Calculated properties

Hg2Nd in P6/mmm, #191; r²SCAN; density of states at the Fermi level 0.67 per eV per atom
Be8ReMo3 in P3m1, #156; r²SCAN; density of states at the Fermi level 0.22 per eV per atom
SnGa2Ba3Ge in Imm2, #44; r²SCAN; density of states at the Fermi level 0.32 per eV per atom
ScSe in P63/mmc; r²SCAN; density of states at the Fermi level 0.58 per eV per atom
Be4IrCr in F-43m, #216; r²SCAN; density of states at the Fermi level 0.16 per eV per atom
La2CoGa4Sn2 in I4/mmm; r²SCAN; density of states at the Fermi level 0.39 per eV per atom
Ni2Co4La3 in C2/m, #12; r²SCAN; density of states at the Fermi level 0.56 per eV per atom
GdCr4Al8 in I4/mmm; r²SCAN; density of states at the Fermi level 0.27 per eV per atom
SnNi2Ho6 in Immm, #71; r²SCAN; density of states at the Fermi level 0.80 per eV per atom
Mn12P5 in I4/m, #87; r²SCAN; density of states at the Fermi level 0.39 per eV per atom
Mn4BaO8 in I4/m, #87; r²SCAN+U; density of states at the Fermi level 0.17 per eV per atom
Ga4Pr9 in I4/m, #87; r²SCAN; density of states at the Fermi level 0.81 per eV per atom
Sc6BiAs2Te3 in C2/m; r²SCAN; density of states at the Fermi level 0.39 per eV per atom
Fr2YbF4 in I4/mmm; r²SCAN; density of states at the Fermi level 0.55 per eV per atom
GaCu2Sr2 in Immm, #71; r²SCAN; density of states at the Fermi level 0.59 per eV per atom
Sc4ZnSe3 in Cmmm, #65; r²SCAN; density of states at the Fermi level 0.33 per eV per atom
PtAg2I5 in Cm, #8; r²SCAN+rVV10; density of states at the Fermi level 0.13 per eV per atom
CuSi3P4 in Fmm2, #42; r²SCAN; density of states at the Fermi level 0.19 per eV per atom
CoHfGe2 in P4/nmm, #129; r²SCAN; density of states at the Fermi level 0.40 per eV per atom
Au2Zn2In in P4/mbm; r²SCAN; density of states at the Fermi level 0.28 per eV per atom
Au2CuGeTe4 in I-4, #82; r²SCAN+rVV10; density of states at the Fermi level 0.45 per eV per atom
Mg2AgAuGa in P21/m; r²SCAN; density of states at the Fermi level 0.28 per eV per atom
La5In4 in C2/m; r²SCAN; density of states at the Fermi level 0.66 per eV per atom
Ca3Al11 in Immm; r²SCAN; density of states at the Fermi level 0.35 per eV per atom